Crystal	Space group	System	Functional	Remark	Result
Si2GeN4	P1	+1% uniaxial strain along [010], other dimensions held	GGA-PBE	-	computed min. direct gap 3.716 eV
rhombohedral InGa₄AlP₆	R3	biaxial ε_∥ = +1%, (0001) plane	GGA-PBEsol	-	minimum optical phonon frequency ω_min at the Γ point (imaginary modes negative) 68.96 cm⁻¹
tetragonal RuCoPtSi₆	I4mm	-	GGA-PBE	-	volumetric mass density 6.563 g/cm^3; mean nearest-neighbour distance 2.384 angstrom; lattice parameter a 3.859 angstrom; lattice parameter c 17.79 angstrom; mean Pt-site bond distance (CN = 8) 2.516 angstrom
L11 NiCu	-	biaxial ε_∥ = +1%, (0001) plane	GGA-PBEsol	doubtful	net magnetic moment μ 0.05 μ_B/atom
rhombohedral Al₂AsSb	R3m	+4.5% [1-100]/[0001] shear strain	PBE+D3(BJ)	-	minimum optical phonon frequency ω_min at the Γ point (imaginary modes negative) 57.01 cm⁻¹
orthorhombic SiGe₇	Pmm2	-	RPBE	without LO-TO splitting	top zone-centre optical mode 363 cm⁻¹
CuPdSn	I4/mmm	-	GGA-PBEsol	-	near-Fermi-level density of states (DOS, window half-width ≈ 0.2 eV) 0.357 states/eV per atom
cubic K₃TeF	Pm-3m	biaxial ε_∥ = -1.2%, (001) plane	GGA-PBEsol	-	cell volume per atom 28.0 Å3/atom
trigonal AlVC₂	P3m1	biaxial ε_∥ = -2%, (0001) plane	GGA-PBEsol	-	near-Fermi-level density of states (DOS, window half-width ≈ 0.2 eV) 0.251 states/eV per atom; mean in-plane normal stress in the tension-positive convention -10.23 GPa
Sc2GaN3	I4/mmm	on the lattice of Sc2AlN3	GGA-PBE	-	modulus of rigidity (Hill average) 148.7 GPa; Young's modulus (Voigt–Reuss–Hill average) 365.8 GPa; c11 429.1 GPa; c12 84.69 GPa; c13 149.0 GPa
rhombohedral In₅Al₂P₂As₅	R3m	+1% [0001] uniaxial strain	GGA-PBEsol	-	ΔE vs. the undeformed cell 0.824 meV atom⁻¹; uniaxial stress (+ tensile, − compressive) 1.036 GPa
CdTiO2Te	P4/mmm	-	MACE-MPA-0 (machine-learned potential)	-	cell volume per atom 18.0 Å3/atom